crystal, system, functional, remark, net Bader charge of the reacting Nb at the TS [e], net Bader charge of the reacting F at the TS [e]
"hydroxylated α-cristobalite SiO2(101) (single silanols, 4.9 OH/nm²)", "reaction O-H* + NbF5 → O-NbF4* + HF (first ligand exchange), 1.63 nm² cell", r2SCAN+rVV10, charges from the smooth valence density, 3.10, -0.71